LAK on r²SCAN geometries gives an O atom (bonded to 1 In, 1 Ga and 1 Zn; 3.75 Å from the defect) at an O vacancy (charge +2; the missing O was bonded to 2 In, 1 Ga and 1 Zn; nearest metals In at 2.3 Å, Zn at 2.4 Å, In at 2.4 Å, Ga at 2.7 Å and Zn at 3.2 Å) in a-InGaZnO$_4$ cooled at a rate of 3 × 10¹² K/s (remark: such values missed their lab check; a learned potential made the glass; the sign means little, as η is near 1) a ¹⁷O QCC (C_Q) of 2.72 MHz.